{"formula": "ordered PbMg0.5Zn0.5Te2", "sg": "P3m1", "xc": "r2SCAN+rVV10", "density [g/cm³]": 6.32, "E_compound − E_competing phases [meV per atom]": 66, "cohesive energy Ec [eV atom⁻¹]": 3.03}
{"formula": "Cs1 S3 Ta1", "sg": "P6_3mc", "xc": "r2SCAN+rVV10 with independent particles and HSE06's gap, where absorption reaches 1 per μm", "remark": "0.60 eV above the gap", "E(α = 1 μm⁻¹) [eV]": 1.66}